Computed values

DFT-HSE06 predicts that Ga4C3 [R-3m] (-0.8% (0001) biaxial strain) has a calculated VBM–CBM gap of 1.04 eV.
DFT-HSE06 gives Ti3Zn2Si [P4/mmm] (using the Ti3Zn2Ga cell parameters) a calculated VBM–CBM gap of 0.00 eV.
MACE-MPA-0 (machine-learned potential) predicts that MoW3 [P4/mmm] has an enthalpy of formation of 0.00 eV per atom.
DFT-r2SCAN predicts that YZr4O9 [P1] has an atomic volume of 12.2 Å3/atom.
HSE06+D3 gives Ca2Al2Se5 [P-3m1] (+1% (0001) biaxial strain) (remark: without LO-TO splitting) a highest phonon wavenumber at q = 0 (without LO–TO splitting) of 473 cm-1.
DFT-PBEsol gives SrCa3Te2S2 [Cmmm] (-0.75% biaxial strain in the (001) plane) a lowest optical phonon frequency at Γ (imaginary shown as negative) of 46.25 cm-1, a relative permittivity εr (electronic contribution, averaged over directions) of 6.010 and a mean long-wavelength refractive index of 2.451.
vdW-DF3-opt2 gives PtZrSe3Te [P3m1] an electronic density of states near the Fermi level (within about 0.2 eV) of 0.212 states/eV per atom.
DFT-r2SCAN predicts that cubic perovskite cesium calcium bromide [Pm-3m] (-0.5% [001] uniaxial strain) has a mass per unit volume of 3.689 g/cm^3, a mean nearest-neighbor separation of 3.086 Å, a shortest Ca nearest-neighbour distance of 2.842 Å, a longest Ca–X distance (X = first-shell neighbor) of 2.858 Å and an avg. transverse strain εT of 0.077 %. In experiments on CsCaBr3 (Pm-3m), the density is 3.72 g/cm³ (Eu2+-doped).
DFT-PBEsol gives Cs2AuAs [Cmcm] a lowest optical phonon frequency at Γ (imaginary shown as negative) of 32.81 cm-1.
rev-vdW-DF2 gives Hf2TiVN [P4/mmm] (using the Hf2TiTaN cell parameters) an electronic density of states near the Fermi level (within about 0.2 eV) of 0.903 states/eV per atom and a highest spin moment of any atom of 0.000 μB.
DFT-r2SCAN predicts that Be2SnGeAs4 [I-4] (+2% biaxial strain in the (001) plane) (remark: without LO-TO splitting) has a highest phonon wavenumber at q = 0 (without LO–TO splitting) of 519 cm-1.
DFT-r2SCAN gives InGa2Al3As4Sb2 [Cm] (+1.5% [100] uniaxial strain) a unit cell dimension a of 15.73 Å, a cell length b of 4.157 Å, a lattice parameter c of 9.906 Å, a mass per unit volume of 4.682 g/cm^3, a mean nearest-neighbor separation of 2.518 Å and a shortest Sb nearest-neighbour distance of 2.592 Å.
DFT-HSE06 predicts that LaRh2Si2N [I4/mmm] (+1.5% (100) biaxial strain) has a calculated VBM–CBM gap of 0.00 eV.
DFT-PBEsol predicts that CsCl-type TiRu has an electronic density of states near the Fermi level (within about 0.2 eV) of 0.254 states/eV per atom and a ⟨vF⟩ of 7.313 10⁵ m/s.
LAK gives L12 Pd3Ag (-2.25% (001) biaxial strain) (remark: doubtful) a ⟨vF⟩ of 3.165 10⁵ m/s.
r²SCAN+rVV10 gives Sn2HfO4 [P42/mbc] an enthalpy of formation of -2.40 eV per atom.
DFT-PBEsol predicts that In3AlSb4 [Amm2] (remark: without LO-TO splitting) has a highest phonon wavenumber at q = 0 (without LO–TO splitting) of 292 cm-1.
HSEsol gives Y2TiIn2 [Immm] (using the Y2ScIn2 cell parameters) a magnetic moment per atom of 0.43 μ_B/atom.
MACE-MPA-0 (machine-learned potential) predicts that Mg3Sc2Rh [P4/mmm] has an atomic volume of 21.3 Å3/atom.
DFT (LDA) gives Na2CrSnI6 [R3] an enthalpy of formation of -0.94 eV per atom.
PBEsol+SOC gives SbGa2Al3As6 [P3m1] an atomic volume of 24.3 Å3/atom.
DFT-PBEsol predicts that Pb3CdSTe3 [R3m] (remark: doubtful) has a relative permittivity εr (electronic contribution, averaged over directions) of 24.52 and a mean long-wavelength refractive index of 4.952.
DFT-PBEsol predicts that Cd4Mg2STe5 [P3m1] has a reciprocal of the direction-averaged inverse hole effective mass of 0.239 m0, a GH of 13.75 GPa, a VRH Young's modulus of 37.12 GPa, a C11 of 63.19 GPa and a C12 of 31.71 GPa.
DFT-r2SCAN predicts that Cs2TeN2 [R-3m] has an effective mass of electrons of 1.24 m0.